r²SCAN molecular dynamics run on reconstructed F-terminated amorphous SiO2, one impact of a neutral 25 eV Ar atom, 0° incidence (along the normal), aimed 0.1 Å from the top Si atom, passing an F 0.8 Å above the top at 0.89 Å and an Si 0.4 Å below the top at 0.10 Å, slab temperature 0 K, depths from the uppermost host atom, positive into the slab (remark: one trajectory, not a mean; a learned potential made the glass) finished: kinetic energy of the projectile (at 42.8 fs) = 1.88 eV, kinetic energy of the projectile (at 62.5 fs) = 2.66 eV, kinetic energy of the projectile (at 80.1 fs) = 2.92 eV, kinetic energy of the projectile (at 97.7 fs) = 2.92 eV